{"formula": "Pb adatom on free-standing h-BN monolayer containing a four-atom nanopore (one N and its three nearest neighbours) with O in place of its 6 rim atoms", "xc": "RPBE on r2SCAN+rVV10 geometries", "remark": "the same calculation in r2SCAN+rVV10 missed its lab check", "adsorption energy at the most stable site, relative to the isolated atom (positive = bound) [eV]": 0.06, "penetration transition-state energy vs. free atom [eV]": 1.54, "most favourable site energy, adatom on the perfect sheet taken as zero [eV]": -0.04, "energy relative to an adatom on the pristine sheet at the transition state for passing through [eV]": 1.55}
{"formula": "single Li adatom on free-standing pristine monolayer 1H-MoS2 under 6% biaxial tensile strain", "xc": "r2SCAN+rVV10", "remark": "this method missed its lab check", "adsorption energy at the most stable site, relative to the isolated atom (positive = bound) [eV]": 2.81, "penetration transition-state energy vs. free atom [eV]": 0.19, "energy relative to bulk Li at its deepest site [eV]": -1.18, "formation energy of the pass-through transition state, referenced to bulk Li [eV]": 1.81}
{"formula": "single Br atom on free-standing 1H-WS2 (monolayer), two S vacancies, one per face, at the shortest possible distance", "xc": "r2SCAN+rVV10", "remark": "barely checked against measurements", "adsorption energy at the most favorable site (isolated-atom reference, positive if exothermic) [eV]": 2.65, "deepest-site energy with respect to half a Br2 molecule [eV]": -1.50, "energy of the most stable site referenced to the pristine-sheet adatom [eV]": -1.97}
{"formula": "one Nb atom on free-standing monolayer 1H-MoTe2 with two Te vacancies, one in each face and as close as they can be", "xc": "r2SCAN+rVV10", "remark": "this method missed its lab check", "adsorption energy at the most stable site, relative to the isolated atom (positive = bound) [eV]": 5.81, "penetration transition-state energy vs. free atom [eV]": -4.91, "energy relative to bulk Nb at its deepest site [eV]": 0.95, "formation energy of the pass-through transition state, referenced to bulk Nb [eV]": 1.85, "most favourable site energy, adatom on the perfect sheet taken as zero [eV]": -3.65, "energy relative to an adatom on the pristine sheet at the transition state for passing through [eV]": -2.75}